Calculated properties

We ran DFT (LDA) on CsKPbF<sub>6</sub> in No. 156 (remark: doubtful: the cell and its end members may not have kept one structure) and found that its excess enthalpy over a mechanical mixture of P-3m1 Cs<sub>2</sub>PbF<sub>6</sub> and P-3m1 K<sub>2</sub>PbF<sub>6</sub> is 17.71 meV per atom.